Within r2SCAN ΔSCF on r2SCAN+rVV10 geometries, an N atom (in C6H18N3Si; bonded to 2 C and Si, and to Si of the surface; N-C 1.49 Å, N-Si 2.09 Å, N-surface Si 1.80 Å) of reacted SiH(NMe2)3 (split into C6H18N3Si (on N and Si) and H (on N)) on bare (0001)-oriented β-Si3N4 surface (adsorbed at an areal density of 0.67/nm²) (remark: its lab check passed, but had no case like this; the surface is metastable, as it has a lower form; other products may be lower) is found to have a BE(N 1s) relative to E_vac of the surface prior to adsorption (single-line experimental calibration) of 404.95 eV, a N 1s relative binding energy (substrate line set to zero) of 2.31 eV, an initial-state N 1s chemical shift referenced to the substrate signal of 2.06 eV and a ΔBE_final(N 1s) vs. substrate peak of 0.25 eV.
An N atom (bonded to 2 N, and to Zr of the surface) of intact adsorbed benzotriazole on OH-terminated m-ZrO2(-111) (4.5 bridging OH nm⁻²) (adsorbed at an areal density of 0.75/nm²) was studied in HSE06 ΔSCF on r2SCAN+rVV10 geometries (remark: its lab check passed, but had no case like this; at best metastable, as a reacted form is lower; a bond of the surface opens), where its BE(N 1s) relative to E_vac of the surface prior to adsorption (single-line experimental calibration) equals 405.75 eV.